{"compound": "Ge3≡Ge• dangling bond near the HfO2/Ge(001) interface", "system": "0.7 Å into the Ge from interface 2, the lower (001) face of Ge against HfO2, total charge 0, reaction: Ge-H + H′2 → Ge-H′ + HH′", "method": "HSE06", "remark": "one path at one site in one model; an end point may not be fully relaxed; not checked against measurements", "product-state energy referenced to the isolated neutral passivated defect and gaseous H2 [eV]": 0.11}